DFT results

Crystal  Space group  Method  Result
monoclinic La12Ni2Ir5  C2/m, No. 12  r²SCAN  nearest neighbours (Ni–Ni) 2.66 Å; nearest neighbours (La–Ir) 2.67 Å; nearest neighbours (La–Ni) 2.77 Å
beta-BBO  -  r²SCAN  electron effective mass 0.52 electron masses
PdCu2Zn2  Immm  r²SCAN  interband ε2 (0.5 eV) 66; interband ε2 (0.75 eV) 29; interband ε2 (1 eV) 20; interband ε2 (1.25 eV) 14; interband ε2 (1.5 eV) 8.9; interband ε2 (2 eV) 7.4
tetragonal NiPd6In  P4/mmm, No. 123  r²SCAN  magnetisation 0.18 T; spin polarisation at Fermi level -39 %
stage-1 rubidium graphite  -  r²SCAN  interband ε2 (3 eV) 0.34; interband ε2 (5 eV) 2.2
tetragonal FeCuGe  P4/nmm, No. 129  r²SCAN  states at the Fermi level 0.49 per eV per atom
orthorhombic Y2NiPdAl4  Amm2, No. 38  r²SCAN  resistivity times mean free path along worst axis 34.1 ×10⁻¹⁶ Ω m²
monoclinic CaPtGaSn  C2/m, No. 12  r²SCAN  interband ε2 (3 eV) 12; interband ε2 (5 eV) 7.7
Mg4Ir  I4/m  r²SCAN  mean interband ε2 from 800 to 2500 nm 30
rhombohedral Cu3MgFe2O8  R-3m, No. 166  r2SCAN+U  mean Bader basin volume (Cu) 7.9 Å³; mean Bader basin volume (Mg) 4.4 Å³; mean Bader basin volume (Fe) 9.4 Å³; mean Bader basin volume (O) 12.0 Å³
trigonal Sr2CaTe3  P-3m1, No. 164  r2SCAN+rVV10  mean Bader basin volume (Sr) 20.4 Å³; mean Bader basin volume (Ca) 15.1 Å³; mean Bader basin volume (Te) 51.9 Å³
CsTmS2  R-3m  r2SCAN+rVV10  nearest neighbours (Tm–S) 2.72 Å; nearest neighbours (Cs–S) 3.44 Å
monoclinic Ir2Ga9  Pc, No. 7  r²SCAN  states at Fermi level with spin-orbit coupling 0.21 per eV per atom
orthorhombic SrAgAl2Si  Imm2, No. 44  r²SCAN  elastic constant (C44) 55.6 GPa; elastic constant (C55) 59.2 GPa; elastic constant (C66) 39.2 GPa
GdHS  P-6m2  r²SCAN  volume 15.7 Å³ per atom
C8H6N2O4  C2221  r2SCAN+rVV10 shifted to the HSE06 gap  refractive index at long wavelengths 1.89; electronic permittivity 3.58; refractive index at 589 nm 1.99; birefringence at long wavelengths 0.520; birefringence at 589 nm 0.673; Abbe number 10